bare ruthenium(0001), reaction HfCl4 → HfCl3* + Cl* at a full inhibitor layer of butyltrihydroxysilane (bound by Si(nBu)(OH)3 → SiC4H11O3* + ½ H2; 5.1 per nm²), surface cell area 1.57 nm², p = 10 Pa
functional: transition-state theory on optB88-vdW//r2SCAN+rVV10
remark: not checked against measurements; from a constrained structure, not a true saddle; the inhibitors move aside, over an unknown barrier; the top may be a constrained point on the way into the layer; the top of the way in, as none of the reaction's own was located; with estimated vibrations
Arrhenius parameter Ea for the rate constant from the adsorbed state at 250 °C: 0.51 eV
log10(k/s⁻¹) from the adsorbed state at 250 °C: 7.5
lg(k_rev/s⁻¹), T = 250 °C: 9.7
log10 of the forward turnover frequency in s⁻¹ at 250 °C, neglecting the reverse reaction: -1.3